formula & case & method & remark & result \\
\hline
V_O in amorphous In-Ga-Zn-O (In:Ga:Zn = 3:1:1 at. ratio) & site average, O bonded to 2×In + 2×Ga & r2SCAN meta-GGA & a learned potential made the glass; not checked against measurements & energy relative to the average O site (charge +2) -0.01 eV \\
V_O in amorphous In-Ga-Zn-O (In:Ga:Zn = 2:1:2 at. ratio) & average for O sites with 1 In, 1 Ga and 2 Zn nearest neighbors & r2SCAN meta-GGA & a learned potential made the glass; not checked against measurements & energy relative to the average O site (charge +2) 0.05 eV \\
interstitial H in amorphous InGaZnO4 of low density (5.53 g/cm³) & mean over O sites bonded to 3 In + 1 Zn & r2SCAN meta-GGA & a learned potential made the glass; not checked against measurements & energy relative to the average O site (charge +1) 0.05 eV \\
V_O in amorphous In-Ga-Zn-O (In:Ga:Zn = 3:2:1 at. ratio) & site average, O bonded to 2×In + 2×Zn & r2SCAN meta-GGA & a learned potential made the glass; not checked against measurements & energy relative to the average O site (charge +2) 0.18 eV \\
interstitial H in amorphous In-Zn oxide (In:Zn = 1:2) & mean over O sites bonded to 1 In + 3 Zn & r2SCAN meta-GGA & a learned potential made the glass; not checked against measurements & energy relative to the average O site (charge +1) -0.02 eV \\
an O vacancy in amorphous In-Zn oxide (In:Zn = 5:1) & mean over O sites bonded to 4 In & r2SCAN meta-GGA & a learned potential made the glass; not checked against measurements & energy relative to the average O site (charge +2) 0.05 eV \\
interstitial H in amorphous In-Ga oxide (In:Ga = 2:1) & mean over O sites bonded to 3 Ga & r2SCAN meta-GGA & a learned potential made the glass; not checked against measurements & energy relative to the average O site (charge +1) 0.31 eV \\
hydrogen interstitial defect in amorphous In-Ga-Zn oxide of metal composition In:Ga:Zn = 3:1:2 & site average, O bonded to 3×In + 1×Zn & r2SCAN meta-GGA & a learned potential made the glass; not checked against measurements & energy relative to the average O site (charge +1) 0.05 eV \\
hydrogen interstitial defect in amorphous In-Ga-Zn oxide of metal composition In:Ga:Zn = 2:2:1 & site-averaged, O coordinated to 4 In & r2SCAN meta-GGA & a learned potential made the glass; not checked against measurements & energy relative to the average O site (charge +1) 0.22 eV \\
V_O in amorphous In-Ga-Zn-O (In:Ga:Zn = 2:1:3 at. ratio) & site average, O bonded to 3×In + 1×Ga & r2SCAN meta-GGA & a learned potential made the glass; not checked against measurements & energy relative to the average O site (charge +2) -0.12 eV \\
V_O in amorphous In-Ga-Zn-O (In:Ga:Zn = 1:1:4 at. ratio) & site-averaged, O coordinated to 4 Zn & r2SCAN meta-GGA & a learned potential made the glass; not checked against measurements & energy relative to the average O site (charge +2) -0.01 eV \\
an O vacancy in amorphous In-Ga-Zn oxide (In:Ga:Zn = 1:1:2) & mean over O sites bonded to 2 Ga + 1 Zn & r2SCAN meta-GGA & a learned potential made the glass; not checked against measurements & energy relative to the average O site (charge +2) 0.18 eV \\
V_O in amorphous In-Ga-Zn-O (In:Ga:Zn = 1:2:1 at. ratio) & site average, O bonded to 1×In + 3×Ga & r2SCAN meta-GGA & a learned potential made the glass; not checked against measurements & energy relative to the average O site (charge +2) -0.44 eV \\
H interstitial in amorphous Ga-Zn-O (Ga:Zn = 2:1) & site average, O bonded to 1×Ga + 3×Zn & r2SCAN meta-GGA & a learned potential made the glass; not checked against measurements & energy relative to the average O site (charge +1) -0.10 eV \\
interstitial H in amorphous In-Ga-Zn oxide (In:Ga:Zn = 5:1:6) & mean over O sites bonded to 2 In + 1 Ga + 1 Zn & r2SCAN meta-GGA & a learned potential made the glass; not checked against measurements & energy relative to the average O site (charge +1) 0.21 eV \\